Calculated properties

bilayer of GaSe-type Ga2SSe (S-Ga-Ga-Se from the bottom) in AbbA CaaC stacking, registry given bottom first, anions in caps; r2SCAN+rVV10 (remark: not checked against measurements); valence band maximum relative to the vacuum above (at 0.17 of the way from Γ to K) -5.730 eV; share of the valence band maximum on layer 1 from the bottom 65 %; share of the valence band maximum on layer 2 from the bottom 35 %; conduction band minimum relative to the vacuum above (at M) -3.601 eV; share of the conduction band minimum on layer 1 from the bottom 11 %; share of the conduction band minimum on layer 2 from the bottom 89 %
a bilayer of H-WSTe (S-W-Te from the bottom) in AbA BaB stacking, sites lettered from the bottom, anions in capitals; rev-vdW-DF2 (remark: not checked against measurements; rough, as the gap is nearly or fully closed); valence band maximum relative to the vacuum above -3.343 eV; conduction band minimum relative to the vacuum above -3.265 eV
ZrS2-supported SnSSe layer (S-Sn-Se bottom to top) in AbC AbC registry, anion positions in capital letters, lowest plane first, strained to remove the lattice mismatch; rev-vdW-DF2 (remark: not checked against measurements); valence band maximum relative to the vacuum above -6.016 eV; conduction band minimum relative to the vacuum above -5.329 eV
AbBcA BaCcB-stacked bilayer In2S3 (α-In2Se3 structure) with the tetrahedral sides facing outward, under a normal load of 1 GPa, stacking sequence read from the bottom, uppercase = anion; r2SCAN+rVV10 (remark: not checked against measurements; a layer's own planes slip at some shifts, so it may keep its form only by symmetry); valence band maximum relative to the vacuum above (at 0.39 of the way from Γ to K) -5.563 eV; share of the valence band maximum on layer 1 from the bottom 50 %; share of the valence band maximum on layer 2 from the bottom 50 %; conduction band minimum relative to the vacuum above (at Γ) -4.225 eV; share of the conduction band minimum on layer 1 from the bottom 52 %; share of the conduction band minimum on layer 2 from the bottom 48 %
antiparallel bilayer of MoGe2N4 in AbBcBbA BaAcAaB stacking, registry given bottom first, anions in caps; optB86b-vdW (remark: not checked against measurements); valence band maximum relative to the vacuum above -5.609 eV; conduction band minimum relative to the vacuum above -4.698 eV